Calculated properties

1. KYW2O8 (space group C2/c), holes: HSE06+SOC (remark: The holes are so heavy that they may hop rather than move in bands, which the calculation assumes) Seebeck coefficient at 300 K (doping 1e+18 per cm³) 743 μV/K, Seebeck coefficient at 300 K (doping 1e+19 per cm³) 544 μV/K, Seebeck coefficient at 300 K (doping 1e+20 per cm³) 346 μV/K, Seebeck coefficient at 300 K (doping 1e+21 per cm³) 149 μV/K
2. La3BiO6 (space group #148), hole carriers: r²SCAN+SOC Seebeck coefficient at 300 K (doping 1e+18 per cm³) 693 μV/K, Seebeck coefficient at 300 K (doping 1e+19 per cm³) 495 μV/K, Seebeck coefficient at 300 K (doping 1e+20 per cm³) 296 μV/K, Seebeck coefficient at 300 K (doping 1e+21 per cm³) 97 μV/K
3. orthorhombic KCdF3, conduction electrons: r²SCAN+SOC Seebeck coefficient at 300 K (doping 1e+18 per cm³) -404 μV/K, Seebeck coefficient at 300 K (doping 1e+19 per cm³) -213 μV/K, Seebeck coefficient at 300 K (doping 1e+20 per cm³) -68 μV/K
4. SrBi6V4O20 (space group #2), hole carriers: HSE06+SOC Seebeck coefficient at 300 K (doping 1e+18 per cm³) 681 μV/K, Seebeck coefficient at 300 K (doping 1e+19 per cm³) 482 μV/K, Seebeck coefficient at 300 K (doping 1e+20 per cm³) 284 μV/K, Seebeck coefficient at 300 K (doping 1e+21 per cm³) 83 μV/K